Calculated properties

| Formula | System | Method | Remark | Result |
|---|---|---|---|---|
| one arsenic atom incorporated on the niobium sublattice of NbSi₂ at 1.2 Å below the silicon-terminated (101̄2) face | As shifts off the site during geometry optimization | rev-vdW-DF2 | metastable, as a structure with a displaced host atom lies lower | signed vertical distance of As above the clean slab's top atoms -0.13 Å; off-center displacement of As 1.52 Å; r(As–nearest Si) 2.44 Å; r(As–nearest Nb) 2.75 Å; net charge on arsenic (Bader partitioning) -0.40 e; maximum host-atom displacement 0.91 Å |
| substitutional As on one Sc site 4.8 Å below the Sc-terminated ScSi(010) surface | axes c < a < b | rev-vdW-DF2 | - | signed vertical distance of As above the clean slab's top atoms -4.07 Å; off-center displacement of As 0.75 Å; r(As–nearest Si) 2.35 Å; net charge on arsenic (Bader partitioning) -0.74 e; maximum host-atom displacement 0.35 Å |
| As in place of one W atom 4.4 Å below the W(110) surface | - | rev-vdW-DF2 | - | signed vertical distance of As above the clean slab's top atoms -4.51 Å; off-center displacement of As 0.09 Å; r(As–nearest W) 2.70 Å; net charge on arsenic (Bader partitioning) -0.54 e; maximum host-atom displacement 0.04 Å |
| As in place of one Mo atom 2.3 Å below the stepped Mo(321) surface | - | rev-vdW-DF2 | - | signed vertical distance of As above the clean slab's top atoms -2.38 Å; off-center displacement of As 0.07 Å; r(As–nearest Mo) 2.60 Å; net charge on arsenic (Bader partitioning) -0.57 e; maximum host-atom displacement 0.12 Å |
| substitutional As on one Si site 4.5 Å below the Si-terminated IrSi(011) surface | lattice parameters b < a < c | rev-vdW-DF2 | a whole plane shifted sideways, so it may depend on the slab's size | signed vertical distance of As above the clean slab's top atoms -4.46 Å; off-center displacement of As 0.28 Å; r(As–nearest Ir) 2.46 Å; r(As–nearest Si) 2.84 Å; net charge on arsenic (Bader partitioning) 0.28 e; maximum host-atom displacement 0.37 Å |
| single As_Rh defect on a site 0.7 Å under the stepped (211) surface of Rh | - | rev-vdW-DF2 | - | signed vertical distance of As above the clean slab's top atoms -0.71 Å; off-center displacement of As 0.06 Å; r(As–nearest Rh) 2.60 Å; net charge on arsenic (Bader partitioning) 0.16 e; maximum host-atom displacement 0.09 Å |
| one As atom filling a single Si vacancy in the top atomic layer of the Si-terminated (111) facet of NiSi₂ | - | rev-vdW-DF2 | - | signed vertical distance of As above the clean slab's top atoms 0.27 Å; off-center displacement of As 0.27 Å; r(As–nearest Ni) 2.44 Å; r(As–nearest Si) 2.80 Å; net charge on arsenic (Bader partitioning) -0.06 e; maximum host-atom displacement 0.02 Å |
| substitutional As on one Si site 1.9 Å below the Si-terminated TaSi₂(101̄2) surface | - | rev-vdW-DF2 | - | signed vertical distance of As above the clean slab's top atoms -1.81 Å; off-center displacement of As 0.10 Å; r(As–nearest Si) 2.56 Å; r(As–nearest Ta) 2.56 Å; net charge on arsenic (Bader partitioning) -0.78 e; maximum host-atom displacement 0.25 Å |